Calculated properties

monoclinic RbCd(SCN)3 [P2_1/c] was studied in Boltzmann equation in r²SCAN, where its mean width of the phonons, as a share of their frequency, at 300 K by the Boltzmann equation in r2SCAN equals 24.09 %.
Zn3TeSe2 [Cc] was studied in HSE, where its volume equals 25.0 Å³ per atom.